First-principles data

Within r2SCAN meta-GGA, monoclinic Ca8Pt2Ag (No. 8) is found to have an average Bader charge of Ca of 1.14 e, an average Bader charge of Pt of -3.35 e and an average Bader charge of Ag of -2.39 e.

Within r2SCAN meta-GGA, monoclinic Ac5O4(SeO3)2Cl3 (No. 12) is found to have an occupation n_6d per Ac atom of 1.1, a band center ε_6d − E_VBM of occupied Ac states of -2.14 eV, an occupation n_5f per Ac atom of 0.4, a band center ε_5f − E_VBM of occupied Ac states of -1.60 eV, an occupation n_4p per Se atom of 2.1 and a band center ε_4p − E_VBM of occupied Se states of -5.41 eV.

Within r²SCAN+U, NiTi2O5 (C2/c) is found to have a valence-band hole effective mass at an angle of 3° to c of 5.5 m₀, a hole effective mass along the b axis of 6.1 m₀ and a valence-band hole effective mass at an angle of 3° to the reciprocal axis a* of 26 m₀.

monoclinic CsYAs2S7 (No. 5) was studied in r²SCAN+rVV10 shifted to the HSE06 gap, where its index of refraction at 589 nm for light polarized perpendicular to the ab-plane equals 2.31, its RI at 589 nm (along b) equals 2.33 and its refractive index n_a at 589 nm equals 2.39.

Within r²SCAN+U+rVV10, CsLiMnCl4 (P21/m) is found to have a hole effective mass along the b axis of 0.97 m₀ and a hole effective mass along a of 25 m₀.

Sc2PdPt (P4/mmm) was studied in r2SCAN meta-GGA, where its modulus of elasticity in shear equals 43.5 GPa, its E-modulus equals 118 GPa, its ν equals 0.36, its mass density equals 9.15 g/cm^3, its bulk modulus −V(∂P/∂V) equals 137 GPa and its Ranganathan–Ostoja-Starzewski anisotropy index equals 0.16.

Within r²SCAN+rVV10, monoclinic Pb2PdCl6 (No. 14) is found to have a K/G of 2.55, a v_l of 2.99 km/s, a transverse sound velocity of 1.52 km/s, an average sound velocity of 1.70 km/s, a Debye temp. of 173 K and a minimum lattice contribution to the thermal conductivity of 0.39 W/(m·K).

Within r2SCAN meta-GGA, orthorhombic Pt2RhSb (No. 65) is found to have a volume-specific absorption cross-section σ_abs/V of a small sphere in H₂O (400–700 nm) of 8.7 μm²/μm³ and a volume-specific absorption cross-section σ_abs/V of a small sphere in H₂O (700–1350 nm) of 3.0 μm²/μm³.